First-principles data

Nd2Ni2In [No. 127]; r²SCAN; cell volume per atom 21.5 A^3/atom
CaZrCu4Al2 [P-6m2]; r²SCAN; cell volume per atom 16.6 A^3/atom